Simulation summary

[MACE-MPA-0 (machine-learned potential)] monoclinic Ti8N3O2 (No. 12) (remark: without LO-TO splitting): top zone-centre optical mode = 517 cm^-1
[DFT (PBEsol)] Ti2InAl (P4/mmm) (remark: without LO-TO splitting): top zone-centre optical mode = 327 cm^-1
[DFT (PBEsol)] tetragonal Ga2SbS4 (No. 87) (remark: without LO-TO splitting): top zone-centre optical mode = 395 cm^-1
[DFT (PBEsol)] hexagonal Ni2AuIn (No. 183) (remark: without LO-TO splitting): top zone-centre optical mode = 277 cm^-1
[DFT (PBEsol)] monoclinic Bi3AsSe3 (No. 11) (remark: without LO-TO splitting): top zone-centre optical mode = 183 cm^-1
[DFT (PBEsol)] hexagonal IrPd5 (No. 187) (remark: without LO-TO splitting): top zone-centre optical mode = 221 cm^-1
[DFT (PBEsol)] orthorhombic Ca2CdBi2 (No. 36) (remark: without LO-TO splitting): top zone-centre optical mode = 219 cm^-1
[PET-OMat-S (machine-learned potential)] monoclinic Sr3Cu4Al2 (No. 12) (remark: without LO-TO splitting): top zone-centre optical mode = 287 cm^-1
[DFT (PBEsol)] trigonal Ba2TiMnSe6 (No. 164) (remark: not the ground state; without LO-TO splitting): top zone-centre optical mode = 289 cm^-1
[DFT (PBEsol)] orthorhombic ScNbPt2Sn2 (No. 31) (remark: without LO-TO splitting): top zone-centre optical mode = 260 cm^-1
[DFT (PBEsol)] TlHfS2Cl (P21/m) (remark: without LO-TO splitting): top zone-centre optical mode = 328 cm^-1
[DFT (PBEsol)] monoclinic In2Ga2S3Se3 (No. 5) (remark: without LO-TO splitting): top zone-centre optical mode = 317 cm^-1